First-principles data

[ωB97M-V//ωB97X-D3(BJ)] gaseous C3F8, name: octafluoropropane (remark: the ion is at best metastable): C(2p) component of the excess-electron orbital of the anion at a strongly stretched geometry = 48 %, F(2p) component of the excess-electron orbital of the anion at a strongly stretched geometry = 40 %, share of the extra electron's orbital in the much stretched anion that lies outside the free atoms' occupied shells = 6 %, root-mean-square radius of the extra electron's orbital in the much stretched anion = 1.5 Å
[ωB97M-V//ωB97X-D3(BJ)] gaseous c-C4F8O, name: octafluorotetrahydrofuran: C(2p) component of the excess-electron orbital of the anion at a strongly stretched geometry = 48 %, F(2p) component of the excess-electron orbital of the anion at a strongly stretched geometry = 39 %, share of the extra electron's orbital in the much stretched anion that lies outside the free atoms' occupied shells = 6 %, root-mean-square radius of the extra electron's orbital in the much stretched anion = 1.6 Å